DFT results

crystal	symmetry	method	remark	energy of mixing from TaSe2 and TaTe2 in the P-3m1 structure [meV/atom]
Ta2Te3Se	P-3m1	optB86b-vdW	doubtful: it includes the strain energy of another functional's geometry	6.179